Computed values

[MACE-MPA-0 (machine-learned potential)] BaPbNb2O6 (space group P4/mmm) (remark: without LO-TO splitting): highest optical phonon frequency at Γ = 441 1/cm
[SCAN] In3BN4 (space group P3m1): electron effective mass = 0.07 mₑ
[SevenNet-0 (machine-learned potential)] Ga-I, (001) plane strained biaxially by -1.2% (remark: doubtful: it relaxed to a cell whose proportions differ from the given one's by over 8%): lowest zone-center optical phonon frequency (negative if imaginary) = 57.78 1/cm
[DFT (PBEsol)] Nb4AsP3 (space group Pmm2), -2% biaxial strain in the (001) plane: calculated energy gap = 0.0 eV
[DFT (PBEsol)] AlBN2 (space group P3m1), -1.2% strain applied along the [0001] axis: lowest zone-center optical phonon frequency (negative if imaginary) = 301.6 1/cm, one-third of the trace of the high-frequency dielectric tensor = 4.905, long-wavelength index of refraction (isotropic average) = 2.215, linear birefringence (e-ray index minus o-ray index) = -0.011
[r2SCAN meta-GGA] ScB3P4 (space group Amm2): mean density of states in a window of roughly ±0.4 eV centred on EF = 0.195 states/eV per atom
[Stillinger-Weber (force field)] CdHg2S3 (space group Imm2) (remark: without LO-TO splitting): highest optical phonon frequency at Γ = 362 1/cm
[revPBE] MgPb2S2Se (space group Immm), (001) plane strained biaxially by -3.6%: atomic volume = 24 Å3/atom
[DFT (PBE)] cubic perovskite CsPbI3, at a pressure of 4 GPa: lowest zone-center optical phonon frequency (negative if imaginary) = -27.16 1/cm
[rSCAN] Ta2NbP3 (space group P-3m1): atomic volume = 16 Å3/atom
[TPSS] cubic PbTiO3 (space group Pm-3m), started as Pmmm (remark: doubtful: it includes the strain energy of another functional's geometry): E − E(Pm-3m) = -0.02 meV/atom
[DFT (PBE)] In6P5As (space group P3m1): volumetric mass density = 4.719 g/cm3, average nearest-neighbor distance ⟨dNN⟩ = 2.590 Å, a-axis length = 4.231 Å, unit-cell parameter c = 20.85 Å, mean distance between the indium site and the 4 closest atoms = 2.596 Å
[DFT (PBEsol)] Mg5ZnO6 (space group P31m), +3% biaxial strain in the (10-10) plane: atomic volume = 12 Å3/atom
[DFT (PBE)] Ni2AlSe2 (space group I4/mmm): lowest zone-center optical phonon frequency (negative if imaginary) = -50.45 1/cm
[DFT (PBE)] α′-NaV2O5, starting structure Pmn2_1: largest on-site spin moment = 0.628 μB
[DFT (PBE)] Heusler LuAu2In, (001) plane strained biaxially by +1.5%: mean density of states in a window of roughly ±0.2 eV centred on EF = 0.411 states/eV per atom, ⟨vF⟩ = 8.826 10⁵ m/s, E(ε) − E(0) = 1.555 meV/atom, ⟨σ∥⟩ (tension positive) = 0.907 GPa
[r2SCAN meta-GGA] Cu2InAlO4 (space group P-3m1): lowest zone-center optical phonon frequency (negative if imaginary) = 52.36 1/cm
[PBE+D3(BJ)] BaSrF2Cl2 (space group Imma): harmonic mean of the directional hole effective masses = 1.750 mₑ
[DFT (PBEsol)] Mo6InS8 (space group R-3): a-axis length = 9.207 Å, unit-cell parameter c = 10.98 Å, volumetric mass density = 5.852 g/cm3, average nearest-neighbor distance ⟨dNN⟩ = 2.402 Å, d_min(In–first shell) = 2.580 Å, maximum distance from In to its first-shell neighbors = 2.580 Å; vs measured: a = 9.46, c = 10.68 Å (rhombohedral, hexagonal axes)
[DFT (PBEsol)] ordered Ta0.6Nb0.4C (space group R-3m): a-axis length = 3.144 Å, unit-cell parameter c = 38.50 Å, volumetric mass density = 11.93 g/cm3, average nearest-neighbor distance ⟨dNN⟩ = 2.219 Å, d_min(Nb–first shell) = 2.221 Å, maximum distance from Nb to its first-shell neighbors = 2.233 Å
[DFT (PBE)] Hg2Zn3S4Se (space group Imm2): calculated minimum direct energy gap = 0.373 eV
[DFT (PBE)] PdAg3Au2Sn2 (space group Pm): a-axis length = 5.173 Å, unit-cell parameter b = 4.801 Å, unit-cell parameter c = 6.071 Å, volumetric mass density = 11.69 g/cm3, average nearest-neighbor distance ⟨dNN⟩ = 2.926 Å, angle between the a and c axes of the conventional cell = 90.14 °
[MACE-MPA-0 (machine-learned potential)] TiSnS (space group P3m1): atomic volume = 20 Å3/atom
[r2SCAN meta-GGA] PtNiAl4 (space group I422): mean density of states in a window of roughly ±0.2 eV centred on EF = 0.364 states/eV per atom